Simulation summary

- Cd3SeTe2 (P3m1, No. 156), under uniaxial strain of -3.6% in the [0001] direction: vdW-DF2 ΔE vs. the undeformed cell 5.483 meV/atom, uniaxial stress σ (positive in tension) -1.244 GPa
- SnGe4SiN8 (C2/m, No. 12): PBE volume 10.5 Å^3/atom
- Zr2TiPtSi4 (Pm, No. 6): r2SCAN a 5.037 Å, lattice parameter b 3.717 Å, cell parameter along the c axis 7.180 Å, volumetric mass density 6.644 g/cm3, average nearest-neighbor distance 2.493 Å, interaxial angle β in the conventional cell 91.09 degrees
- W2CGe (P6_3/mmc, No. 194): MACE-MPA-0 (machine-learned potential) formation energy from the elements 0.08 eV atom⁻¹
- ZnC12 (P6/mmm, No. 191), constrained to the LiC12 lattice: LDA average DOS within approximately ±0.4 eV of the Fermi level 0.162 states/eV per atom
- ReSnS2Te2 (Imm2, No. 44): SevenNet-l3i5 (machine-learned potential) volume 28.5 Å^3/atom
- Sc2Al5BN8 (P3m1, No. 156): PBE harmonic mean of the directional hole effective masses 1.741 m_0
- Rh2Co3Al5 (P-6m2, No. 187): PBE volume 14.0 Å^3/atom
- Zn2SnGeO6 (R3, No. 146), under uniaxial strain of +1.5% in the [0001] direction: rigid-ion Morse (force field) volume 10.3 Å^3/atom
- TiMo (Cmmm): SevenNet-l3i5 (machine-learned potential) (remark: without LO-TO splitting) highest optical phonon frequency at Γ 225 1/cm
- CaYPS (P4/mmm), -2.4% biaxial strain in the (100) plane, other dimensions held: PBEsol average DOS within approximately ±0.2 eV of the Fermi level 0.043 states/eV per atom, ΔE vs. the undeformed cell 16.16 meV/atom, half-trace of the in-plane stress tensor (compression negative) -4.886 GPa
- Ta2As3P (Cm), +1% uniaxial strain along [001]: PBEsol softest optical mode frequency at q = 0 (negative if unstable) 125.9 1/cm
- wurtzite MgSe (P63mc): HSE06@PBE calculated band gap E_g 3.44 eV [observed: MgSe (zinc blende, F-43m): band gap = 4.05 eV (300 K)]
- InGa (C2/m, No. 12): revPBE formation energy from the elements 0.04 eV atom⁻¹
- InBN2 (R-3m, No. 166): PW91 calculated lowest direct band-gap energy E_dir 0.628 eV
- HgSc2S4 (P-42m): PBE (remark: without LO-TO splitting) highest optical phonon frequency at Γ 334 1/cm